First-principles data

(0 1 0)-oriented monoclinic InAl3As3Sb surface (Cm), 10.4 Å slab
functional: LDA
VBM depth below vacuum: 5.23 eV